First-principles data

copper (Cu) (Fm3̄m), Al_Cu–Ru_Cu defect pair, cell with 108 lattice sites, actual separation 2.52 Å, nominal site separation 2.53 Å, 4 mutual host neighbours
functional: DFT-r2SCAN
shortest Ru-Cu distance: 2.56 Å
displacement of Ru off the lattice site: 0.00 Å